Q: What does PBEsol give for Na5CuO4 (space group No. 12) (remark: doubtful)?
A: The low-frequency dielectric constant is 9.1.